{"compound": "BaSi₆ON₈", "space_group": "Imm2", "method": "r2SCAN", "mass density [g cm⁻³]": 3.77, "decomposition energy (negative if stable) [meV per atom]": -9, "atomisation energy per atom [eV per atom]": 5.99}